{"formula": "a-Al₀.₈₂Zr₀.₁₃Ta₀.₀₅O₁.₆₁₅", "xc": "r2SCAN+rVV10", "remark": "a learned potential made the glass", "density ρ [g/cc]": 3.98}
{"formula": "a-Sn₀.₆₉In₀.₂₂Ga₀.₀₉O₁.₈₅", "xc": "r2SCAN+rVV10", "remark": "a learned potential made the glass", "density ρ [g/cc]": 6.58}
{"formula": "a-AlSiHfOxNy (Al:Si:Hf = 60:22:18, O:N = 54:46)", "xc": "r2SCAN+rVV10", "remark": "a learned potential made the glass", "density ρ [g/cc]": 4.666, "E-modulus [GPa]": 185.776, "average number of nearest neighbors per cation": 4.562, "mean bond length [Å]": 1.891, "formation energy relative to the pure elements [eV per atom]": -2.321}
{"formula": "amorphous W57B31Nb12", "xc": "r2SCAN", "remark": "a learned potential made the glass", "density ρ [g/cc]": 14.8}
{"formula": "amorphous Fe73Hf15Si12", "xc": "r2SCAN", "remark": "a learned potential made the glass; some cells are partly ordered", "density ρ [g/cc]": 8.88}
{"formula": "melt-quenched amorphous Hf18.4Si8.3Al8O65.3", "xc": "r2SCAN+rVV10", "remark": "a learned potential made the glass", "density ρ [g/cc]": 6.42}
{"formula": "amorphous Co40B34Fe26", "xc": "r2SCAN", "remark": "a learned potential made the glass", "density ρ [g/cc]": 7.569, "average CN": 11.88, "mean bond length [Å]": 2.351, "formation energy relative to the pure elements [eV per atom]": -0.043}
{"formula": "a-HfSiAlOxNy (Hf:Si:Al = 40:34:26, O:N = 50:50)", "xc": "r2SCAN+rVV10", "remark": "a learned potential made the glass", "density ρ [g/cc]": 6.18}